| formula | space group | case | functional | result |
|---|---|---|---|---|
| Pd5SeY | P4/mmm, no. 123 | uniaxial [001] strain of +3%, laterally clamped | DFT (r2SCAN) | energy relative to the unstrained cell 7.608 meV/atom; uniaxial stress, positive in tension 4.588 GPa |
| AlFe2Rh2Ti2Zn | P-4m2, no. 115 | - | DFT (PBEsol) | bulk modulus 209 GPa |